| Compound | Symmetry | Case | Method | Result |
|---|---|---|---|---|
| CdTe | P63/mmc | at 4 GPa | AM05 | avg. Fermi velocity v_F 3.407 10⁵ m/s |
| Co1 Pt2 | Immm | 90° spiral magnetic order | PBEsol | ⟨d_NN⟩ 2.641 Å |
| Al3B4P5As2 | Imm2 | -1.5% biaxial strain in the (010) plane | PBEsol | E_strained − E_unstrained 5.952 meV per atom; direction-averaged in-plane stress σ_ip (positive for tension) -3.833 GPa |
| Sn2SiGe2 | R3m | - | optB88-vdW | D(E) averaged from about 0.2 eV below to about 0.2 eV above E_F 0.084 states/eV per atom |
| Co1 Si1 Sm1 | P4/nmm | - | r2SCAN | magnetic moment per atom 2.0 μB/atom |
| O5 Pb2 Sc2 | Pbam | at 6 GPa | OFR2 | calculated min. direct gap 1.636 eV |
| Al1 Mg3 Zr4 | P4/mmm | - | r2SCAN | heat of formation 0.0 eV/atom |
| Al7 As6 P1 | R3m | - | PBEsol | heat of formation -0.5 eV/atom |